Formula, Symmetry, Case, Functional, Remark, Result, lab value
Pb1 Te2 (100) surface, I4/mcm, t_film = 10.3 Å, MS1, doubtful: it includes the strain energy of another functional's geometry, γ_surf 0.23 J/m², -
Mo3 Re1 S6 Te2, Pmm2, -, DFT-LDA, doubtful: it includes the strain energy of another functional's geometry, E_form -0.76 eV/atom, -
Cu5Ge, R32, "neutral Cu vacancy (next to 9 Cu and 3 Ge), 24-atom cell, Cu-rich", r2SCAN meta-GGA, doubtful, ΔEf 0.52 eV, -
rocksalt plutonium monotelluride (110) surface, -, t_film = 6.5 Å, DFT-LDA, -, density of states N(E) averaged over approximately EF ± 0.2 eV 4.802 states/eV per atom; spin polarization P close to the Fermi level 95.96 %; largest on-site spin moment 5.374 μB, -
Cd3 Hg4 S8 Zn1, Pm, "neutral Cu interstitial, relative to the pure elements, supercell of 32 atoms", HSE06 hybrid DFT, doubtful: it includes the strain energy of another functional's geometry, ΔEf 1.57 eV, -
Pd5 Sc1 Te1, P4/mmm, "substitutional I on the Te site, substituted fraction x = 1/4", HSE12s, -, density of states N(E) averaged over approximately EF ± 0.4 eV 0.261 states/eV per atom, -
Sc2Bi3SbTe9, P1, "neutral Bi vacancy (site 3 of 3), 30-atom cell, from the pure elements", SevenNet-0+D3(BJ) (machine-learned potential), -, ΔEf 1.31 eV, -
IrBiSb, P-1, "neutral Bi-on-Sb antisite, 36-atom cell, from the pure elements", MACE-MPA-0 (machine-learned potential), -, ΔEf 0.63 eV, -
ordered CdSe0.5Te0.5 (100) surface, Pmn21, t_film = 6.7 Å, DFT-LDA, -, calculated band gap Eg 1.58 eV, -
Cs1 Rb1 Te3, Cc, "neutral Cs-on-Rb antisite defect, 30 atoms per supercell", DFT-LDA, -, calculated largest energy gap near the Fermi level 0.531 eV; calculated E_gap (HOMO-LUMO) 0.531 eV, -
Mg3 Mo1 N4 (100) surface, C2/m, t_film = 9.0 Å, HSE06 hybrid DFT, -, calculated min. direct gap 3.497 eV, -
Ru1 Sn2, I4/mcm, "substitutional Cd on the Ru site, substituted fraction x = 1/8", r²SCAN+SOC, doubtful: it includes the strain energy of another functional's geometry, substitutional energy 0.42 eV, -
S7 Se1 Ta1 W3, Cm, -, DFT-LDA, -, density of states N(E) averaged over approximately EF ± 0.4 eV 0.268 states/eV per atom, -
LN-type zinc metastannate, -, "substitutional Mg on the Zn site, substituted fraction x = 1/8", HSE06 hybrid DFT, -, calculated largest energy gap near the Fermi level 3.250 eV; calculated E_gap (HOMO-LUMO) 3.250 eV, undoped ZnSnO3 (R3c): band gap 3.4 eV
FeNi5, P4/mmm, -, r2SCAN meta-GGA, -, density of states N(E) averaged over approximately EF ± 0.2 eV 0.948 states/eV per atom; spin polarization P close to the Fermi level -72.42 %; largest on-site spin moment 2.966 μB, -
Nb1 Rh5 Zr6, C2/m, "substitutional Mn on the Zr site (next to 2 Nb and 6 Rh), substituted fraction x = 1/12", AM05, -, density of states N(E) averaged over approximately EF ± 0.4 eV 0.778 states/eV per atom; spin polarization P close to the Fermi level 3.86 %; net magnetic moment of the simulation cell (spin only) 4.1 μB; largest on-site spin moment 3.756 μB, -